Simulation summary

1. alpha-Al2O3 in R-3c, La on Al's site, charge +1, spin 1/2, about C1 symmetry: r2SCAN on HSE06 geometries net spin on all the Al atoms -0.01 electrons, net spin on all the La atoms 0.04 electrons, net spin on all the O atoms 0.98 electrons